AlB2N2P (I-4m2), (100) surface, 5.9 Å film / DFT (PBEsol) (remark: doubtful: the cells may differ in a second way, such as a distortion that only some of them made, so their differences needn't come from the stated change) / E_vac − E_VBM: 4.6 eV
YPd2Ge2 (I4/mmm), (100) surface, 8.4 Å film / optB88-vdW / E_vac − E_F: 4.2 eV
tetragonal Sc2Ni9Ga (P4/mmm), Zn at the Ni position (site 3 of 4), 1 of 36 replaced / r2SCAN meta-GGA / N(E) within ~0.4 eV of E_F: 0.608 states/eV per atom / spin polarization near E_F: -46.30 % / largest local spin magnetic moment μ_spin: 0.453 μ_B
monoclinic Zn4SnGeO8 (C2/m), neutral antisite Sn on the Zn sublattice (6-fold site), 28-atom cell, chemical potentials of the pure elements / OFR2 (remark: doubtful: it includes the strain energy of another functional's geometry) / E_form: 2.8 eV
(100) monoclinic CuNiO2 surface (C2/m), 12.1 Å thin film / HSE06 hybrid DFT (remark: doubtful) / magnetization M: 0.2 μB/atom
Rb3RhF6 (P-1), neutral Rb interstitial, 30-atom cell / r2SCAN meta-GGA / greatest distance moved by any host atom: 1.499 Å
(101) tetragonal Sr5Mg4Zn surface (P4/mmm), 15.9 Å thin film / MACE-MPA-0 (machine-learned potential) / surface formation energy: 0.5 J/m²
(101) tetragonal LaCu2Zn4 surface (I4/mmm), 4.0 Å thin film / DFT (PBEsol) / E_vac − E_F: 4.3 eV
(10-10) hexagonal Y2RuIn3 surface (P63/mmc), 5.0 Å thin film / HSE06 hybrid DFT / N(E) within ~0.2 eV of E_F: 0.560 states/eV per atom
auricupride (AuCu3), Li at the Cu position, 1 of 24 replaced / DFT (PBEsol) / substitutional energy: -0.6 eV
(10-10) hexagonal MgSn5 surface (P-62m), 14.8 Å thin film / r2SCAN meta-GGA (remark: doubtful) / N(E) within ~0.2 eV of E_F: 0.370 states/eV per atom
(0001) trigonal Rh2Pt surface (P-3m1), 13.2 Å thin film / TM / N(E) within ~0.2 eV of E_F: 1.732 states/eV per atom
hexagonal Hf6GaBi2 (P-62m) / SevenNet-l3i5 (machine-learned potential) (remark: doubtful: it relaxed to a cell whose proportions differ from the given one's by over 8%) / mean atomic volume: 22 A^3/atom
tetragonal Zr2NiAl8 (P4/mmm), neutral Zr-site vacancy, calculated in a cell of 33 atoms / HSE06 hybrid DFT / N(E) within ~0.4 eV of E_F: 0.277 states/eV per atom
Ta3Fe (Pm-3n), neutral Ta-on-Fe antisite, 32-atom cell / HSE06 hybrid DFT / N(E) within ~0.4 eV of E_F: 0.549 states/eV per atom
monoclinic Mn2Zn5 (C2/c) / PET-OMat-S (machine-learned potential) (remark: not the ground state; without LO-TO splitting) / highest-frequency Γ mode without LO–TO splitting: 229 cm-1
monoclinic Ir3PtGe4 (Pm) / r2SCAN meta-GGA / unit-cell edge length a: 5.573 Å / b-axis lattice constant: 3.595 Å / cell length c: 6.297 Å
Pd4AgO8 (C2/m), (110) surface, 15.6 Å film / r2SCAN+rVV10 / N(E) within ~0.2 eV of E_F: 0.417 states/eV per atom
trigonal Al4PAsSb2 (P3m1), Ti at the Al position (next to 1 As and 3 Sb), 1 of 36 replaced / r2SCAN meta-GGA (remark: doubtful: the run may have ended in a false, metastable or unconverged electronic or spin state) / substitutional energy: 1.0 eV
TaFe4Al3 (P4/mmm), (110) surface, 8.3 Å film / DFT (PBEsol) / E_vac − E_F: 4.7 eV
orthorhombic BaHfS3 (Cmmm), I at the S position (6-fold site), 1 of 18 replaced / WC (remark: doubtful: it includes the strain energy of another functional's geometry) / substitutional energy: 1.1 eV
rhombohedral Ga4AlP3As2 (R3m) / HSE06 hybrid DFT / theoretical E_g (direct): 2.066 eV
MgZn3Te4, (11-20)-oriented slab, thickness: approx. 11 Å / DFT (PBEsol) / unit-cell edge length a: 7.504 Å / b-axis lattice constant: 14.37 Å / average distance from each atom to its closest neighbor: 2.614 Å / thickness between the outermost atoms: 9.477 Å
trigonal Zr4SnSe5Te5 (P3m1), Bi at the Te position (site 5 of 5), 1 of 15 replaced / HSE06+D3(BJ) / substitutional energy: 1.9 eV
tetragonal RhAl8 (I4/mmm) / r2SCAN meta-GGA / unit-cell edge length a: 8.383 Å / cell length c: 3.913 Å / ρ: 3.850 g/cm3 / average distance from each atom to its closest neighbor: 2.715 Å / shortest interatomic contact: 2.691 Å
tetragonal WCrCo2 (P4/mmm), Ta at the W position, 1 of 8 replaced / r2SCAN meta-GGA / N(E) within ~0.4 eV of E_F: 0.799 states/eV per atom
orthorhombic SiS2 (Ibam), Bi at the S position, 1 of 32 replaced / DFT-LDA (remark: doubtful: it relaxed to a cell whose proportions differ from the given one's by over 8%) / theoretical widest band gap in the vicinity of the Fermi level: 0.876 eV / theoretical ε(lowest unoccupied) − ε(highest occupied): 0.395 eV
YPt2Cu (I4/mmm) / HSE06 hybrid DFT / N(E) within ~0.2 eV of E_F: 0.257 states/eV per atom / mean Fermi velocity ⟨v_F⟩: 8.020 10⁵ m/s
monoclinic LaSbP2 (Cm) / DFT (PBEsol) (remark: without LO-TO splitting) / highest-frequency Γ mode without LO–TO splitting: 317 cm-1
orthorhombic MnCr2TeO8 (Cmmm) / DFT (PBEsol) (remark: not the ground state) / unit-cell edge length a: 6.327 Å / b-axis lattice constant: 6.386 Å / cell length c: 5.972 Å
YFe4Ge2, (100) film, about 7 Å thick, with Sn for the outermost Ge / r2SCAN meta-GGA / N(E) within ~0.2 eV of E_F: 0.799 states/eV per atom / spin polarization near E_F: -21.44 % / largest local spin magnetic moment μ_spin: 2.674 μ_B
(100) orthorhombic InGa2AsSb2 surface (Imm2), 8.6 Å thin film / TASK / E_vac − E_VBM: 4.9 eV